formula	symmetry	case	method	surface energy [J/m²]
Nb5MoSn2	P-4m2	(100) surface, ending in half a plane of NbMoSn over Nb	r²SCAN	2.28
Ba3Sb2O	Pbam	(110) surface, ending in Ba over O	r2SCAN+rVV10	0.74